First-principles data

[DD-PBE0 on HSE06 geometries] silicon, Li_i–Vac_Si center, net charge +1, S = 1 spin state, roughly Cs-symmetric (remark: such values missed their lab check; not corrected for spin contamination; values under 150 MHz may be the supercell's): spin-spin dipolar zero-field splitting parameter D = 1035 MHz, magnitude of the spin-spin contribution to the fine-structure parameter E = 29 MHz
[r2SCAN on HSE06 geometries] 3C-silicon carbide in F-43m, no. 216, Vac_Si–O_C center, 3C structure, defect charge +1, electron spin 3/2, nearly C3v-symmetric (remark: such values missed their lab check; a state with opposed spins is lower; not HSE06's ground state; not corrected for spin contamination): spin-spin dipolar zero-field splitting parameter D = 1476 MHz, magnitude of the spin-spin contribution to the fine-structure parameter E = 0.00 MHz
[PBEsol on HSE06 geometries] α-quartz SiO2 in P3221, Ge on Si's site next to N on O's site, charge +1, spin 1, about C1 symmetry (remark: such values missed their lab check; not corrected for spin contamination): spin-spin dipolar zero-field splitting parameter D = 39971 MHz, magnitude of the spin-spin contribution to the fine-structure parameter E = 239 MHz
[PBEsol on HSE06 geometries] gallium nitride, N_i–B_Ga center, net charge +1, S = 1 spin state, roughly Cs-symmetric (remark: such values missed their lab check; not corrected for spin contamination): spin-spin dipolar zero-field splitting parameter D = 13406 MHz, magnitude of the spin-spin contribution to the fine-structure parameter E = 183 MHz
[r2SCAN on HSE06 geometries] aluminum nitride, C_N, +1 charge state, S = 1, near-C1 symmetry (remark: such values missed their lab check; not corrected for spin contamination; values under 150 MHz may be the supercell's): spin-spin dipolar zero-field splitting parameter D = 14954 MHz, magnitude of the spin-spin contribution to the fine-structure parameter E = 70 MHz
[DD-PBE0 on HSE06 geometries] monoclinic IGZO in P2/m, no. 10, N_i, Ga/Zn order: rows, defect charge: +1, spin S: 1, approx. point group: Cs (remark: such values missed their lab check; this charge is never the stable one; not corrected for spin contamination; values under 150 MHz may be the supercell's): spin-spin dipolar zero-field splitting parameter D = 33730 MHz, magnitude of the spin-spin contribution to the fine-structure parameter E = 83 MHz
[r2SCAN on HSE06 geometries] c-boron nitride, N_i, q = +1, S = 1, ~D2d (remark: such values missed their lab check; not corrected for spin contamination): spin-spin dipolar zero-field splitting parameter D = 8450 MHz, magnitude of the spin-spin contribution to the fine-structure parameter E = 0.00 MHz
[DD-PBE0 on HSE06 geometries] tetragonal rutile tin dioxide, N_O, net charge +1, S = 1 spin state, roughly Cs-symmetric (remark: such values missed their lab check; this charge is never the stable one; not corrected for spin contamination): spin-spin dipolar zero-field splitting parameter D = 41740 MHz, magnitude of the spin-spin contribution to the fine-structure parameter E = 490 MHz
[PBEsol on HSE06 geometries] bixbyite indium oxide in Ia-3, no. 206, N_i, +1 charge state, S = 1, near-C1 symmetry (remark: such values missed their lab check; not corrected for spin contamination): spin-spin dipolar zero-field splitting parameter D = 26963 MHz, magnitude of the spin-spin contribution to the fine-structure parameter E = 275 MHz
[PBEsol on HSE06 geometries] magnesium oxide, C_O, q = +1, S = 3/2, near-Oh symmetry (remark: such values missed their lab check; not corrected for spin contamination; values under 150 MHz may be the supercell's): spin-spin dipolar zero-field splitting parameter D = -1 MHz, magnitude of the spin-spin contribution to the fine-structure parameter E = 0.00 MHz
[HSE06] β-Si3N4 in P63/m, interstitial C, charge 0, spin 1, about Cs symmetry (remark: such values missed their lab check; not corrected for spin contamination; values under 150 MHz may be the supercell's): spin-spin dipolar zero-field splitting parameter D = 41901 MHz, magnitude of the spin-spin contribution to the fine-structure parameter E = 107 MHz
[HSE06] sapphire (alumina), Zn_Al, +1 charge state, S = 1, near-C3 symmetry (remark: such values missed their lab check; not corrected for spin contamination): spin-spin dipolar zero-field splitting parameter D = -279 MHz, magnitude of the spin-spin contribution to the fine-structure parameter E = 0.00 MHz
[HSE06] cubic carbon in Fd-3m, no. 227, F_C, charge state 0, total spin 3/2, approximate point group C3v (remark: such values missed their lab check; a state with opposed spins is lower; not HSE06's ground state; not corrected for spin contamination): spin-spin dipolar zero-field splitting parameter D = 2303 MHz, magnitude of the spin-spin contribution to the fine-structure parameter E = 0.00 MHz
[DD-PBE0 on HSE06 geometries] bixbyite yttrium oxide, N_O, +3 charge state, S = 1, near-C1 symmetry (remark: such values missed their lab check; this charge is never the stable one; not corrected for spin contamination): spin-spin dipolar zero-field splitting parameter D = 37237 MHz, magnitude of the spin-spin contribution to the fine-structure parameter E = 247 MHz
[HSE06] zinc-blende InP in F-43m, vacancy of In, charge -1, spin 1, about C2v symmetry (remark: such values missed their lab check; a lower, rearranged state exists; the ground state is unsure; not corrected for spin contamination; values under 150 MHz may be the supercell's): spin-spin dipolar zero-field splitting parameter D = -1010 MHz, magnitude of the spin-spin contribution to the fine-structure parameter E = 120 MHz
[PBEsol on HSE06 geometries] zircon-type hafnium silicate, Vac_Si, 0 charge state, S = 1, near-C1 symmetry (remark: such values missed their lab check; a lower, rearranged state exists; the state is in doubt; not corrected for spin contamination): spin-spin dipolar zero-field splitting parameter D = 42793 MHz, magnitude of the spin-spin contribution to the fine-structure parameter E = 182 MHz
[HSE06] α-quartz germanium dioxide in P3121, no. 152, N_O, +1 charge state, S = 1, near-C1 symmetry (remark: such values missed their lab check; a lower, rearranged state exists; not corrected for spin contamination): spin-spin dipolar zero-field splitting parameter D = 51995 MHz, magnitude of the spin-spin contribution to the fine-structure parameter E = 229 MHz